Computed values

With HSE06, we obtain for an O vacancy near the interface of nitrided SiO2 on 4H-SiC(11-20) (3.4 Å from interface 1 in a-SiO2, coordinated by 2 Si) (remark: one site in one model; a metastable level; this method missed its lab check) a transition level above valence band of 4H-SiC (+2/+1) of 0.19 eV, a transition level below conduction band of 4H-SiC (+2/+1) of 2.94 eV, a transition level above valence band of amorphous SiO2 (+2/+1) of 2.74 eV and a transition level below conduction band of amorphous SiO2 (+2/+1) of 4.73 eV.